| Formula | Symmetry | Case | Method | Remark | Result |
|---|---|---|---|---|---|
| (001)-oriented orthorhombic SrCaAuN surface | Cmcm, orthorhombic | 9.8 Å film | HSE06 | doubtful: it includes the strain energy of another functional's geometry | specific surface energy 0.54 J m-2 |
| Cs2TiF6 | Fm-3m | (110) surface, 6.4 Å film | HSE06 | - | calculated band gap 7.38 eV |
| orthorhombic La2Cu3Pd3Ni4 | Cmmm, orthorhombic | - | r2SCAN | - | formation energy -0.35 eV atom⁻¹ |
| ZnAlGaSeTe3 | P1 | - | HSE06 | - | calculated band gap 2.24 eV |